Calculated properties

[HSE06 (relaxed in HSE06)] F_i in low-density a-InGaZnO4 (ρ = 4.75 g/cm³), Fermi energy at EC, chemical potential set by ½F2 (remark: a learned potential made the glass; not checked against measurements): standard deviation over sites of the formation energy (charge -1) = 0.23 eV